Simulation summary

Calculations on MoTa₄ [I4/m] with EAM (force field) yield a shear modulus (Hill average) of 76.43 GPa, a Young's modulus (Hill average) of 203.9 GPa, an elastic constant C11 of 307.5 GPa, an elastic constant C12 of 146.1 GPa, an elastic constant C13 of 166.2 GPa and an elastic constant C33 of 270.4 GPa. With BLYP, we obtain for the (111) surface of Ti2Rh6B [Fm-3m] (18.0 Å film) a density of states within about 0.2 eV of the Fermi level of 0.783 states/eV per atom. With r2SCAN+D3(BJ), we obtain for S₇SeVW₃ [Pm] a lattice constant a of 5.523 Å, a lattice constant b of 3.186 Å and a lattice constant c of 12.29 Å. With r2SCAN, we obtain for Cs2SnCl2At2 [I4/mmm] a lattice constant a of 5.649 Å and a lattice constant c of 19.39 Å. Calculations on BSb₂Ti₅Zr [Amm2] with r2SCAN yield an energy of formation of -0.6 eV per atom. With PBEsol, we obtain for Bi₂CoTi₄(101) [I4/mcm] (6.5 Å slab) a surface energy of 1.7 J/m². Calculations on CoHfRhSc(110) [F4̄3m] (4.5 Å slab) with r2SCAN+SOC yield a density of states within about 0.2 eV of the Fermi level of 0.828 states/eV per atom, a largest spin moment on one atom of 1.256 μB and a largest orbital moment on one atom, in size of 0.068 μB. With r2SCAN, we obtain for a neutral Sb monovacancy (8-fold site) in AlRb₆Sb₃ [P2₁/m] (supercell size: 40 atoms, reference: pure elements) a defect formation energy of 2.8 eV. With r2SCAN, we obtain for Cu₃Sn(112̄0) [P6₃/mmc] (8.2 Å slab) a work function of 4.5 eV. Calculations on a neutral Sb self-interstitial in Sb₃Sn₄Te [Cmmm] (32-atom simulation cell) with SG4 yield a density of states within about 0.4 eV of the Fermi level of 0.449 states/eV per atom. With r2SCAN, we obtain for CoNiCuAl [F-43m] a density of states within about 0.4 eV of the Fermi level of 0.816 states/eV per atom. Calculations on a neutral Sn vacancy (site 1 of 2) in Sn3Se4 [R-3m] (28-atom cell, Se-rich) with r2SCAN (remark: doubtful: it includes the strain energy of another functional's geometry) yield a defect formation energy of -0.6 eV.